Computed values

1. Na4Ag2MnCl8 (No. 139), point defect V_Ag[0]: r2SCAN+rVV10 change in total cell magnetization due to one vacancy 0.04 μ_B
2. FeNi2Pt3 (No. 65), point defect V_Fe[0]: r2SCAN change in total cell magnetization due to one vacancy -3.45 μ_B
3. Sr3PbSe4 (No. 139), point defect V_Se[0]: r2SCAN+rVV10 change in total cell magnetization due to one vacancy 0.00 μ_B
4. Y4NiAu3Pb4 (P-43m), neutral Pb vacancy: r2SCAN change in total cell magnetization due to one vacancy 0.00 μ_B
5. SrNb2O6 (P21/c), neutral O vacancy: r2SCAN change in total cell magnetization due to one vacancy 0.33 μ_B
6. KTlI4 (No. 107), point defect V_Tl[0]: r2SCAN+rVV10 change in total cell magnetization due to one vacancy 0.00 μ_B
7. ScIn2(BO3)3 (No. 165), point defect V_O[0]: HSE06 change in total cell magnetization due to one vacancy 0.00 μ_B
8. Ba2ZrO3 (No. 71), point defect V_O[0]: r2SCAN change in total cell magnetization due to one vacancy 0.00 μ_B
9. Y3W2SbO12 (P2), neutral W vacancy: r2SCAN change in total cell magnetization due to one vacancy 0.00 μ_B
10. W2ReC3 (No. 189), point defect V_C[0]: r2SCAN change in total cell magnetization due to one vacancy 0.00 μ_B
11. Rb2Ta2MoTeO12 (No. 5), point defect V_O[0]: HSE06 change in total cell magnetization due to one vacancy 0.00 μ_B
12. Ti2GeO6 (No. 60), point defect V_O[0]: r2SCAN change in total cell magnetization due to one vacancy 0.00 μ_B
13. CoW31N48 (No. 8), point defect V_N[0]: r2SCAN change in total cell magnetization due to one vacancy 0.00 μ_B
14. NiHfO3 (No. 148), point defect V_O[0]: r2SCAN+U change in total cell magnetization due to one vacancy 0.00 μ_B
15. KNiBO3 (No. 198), point defect V_O[0]: r2SCAN+U change in total cell magnetization due to one vacancy 0.00 μ_B
16. SrPb2Bi (No. 63), point defect V_Bi[0]: r2SCAN+rVV10 change in total cell magnetization due to one vacancy 0.00 μ_B
17. Ag2BeSiO4 (No. 7), point defect V_O[0]: r2SCAN change in total cell magnetization due to one vacancy 0.00 μ_B
18. CsZn4(BO3)3 (No. 13), point defect V_O[0]: r2SCAN change in total cell magnetization due to one vacancy 0.00 μ_B
19. zinc pyroarsenate (Zn2As2O7) (No. 43), point defect V_O[0]: r2SCAN change in total cell magnetization due to one vacancy 0.00 μ_B
20. Cu2W4O11Te2 (No. 139), point defect V_O[0]: r2SCAN change in total cell magnetization due to one vacancy 0.00 μ_B
21. NbPtAl (No. 63), point defect V_Pt[0]: r2SCAN change in total cell magnetization due to one vacancy 0.00 μ_B
22. Ba3NiO4 (R-3), neutral Ni vacancy: r2SCAN+U change in total cell magnetization due to one vacancy 2 μ_B
23. Mn4ScN5 (I4/m), neutral N vacancy: r2SCAN change in total cell magnetization due to one vacancy 0.34 μ_B
24. ScHf4N5 (No. 166), point defect V_N[0]: r2SCAN change in total cell magnetization due to one vacancy 0.00 μ_B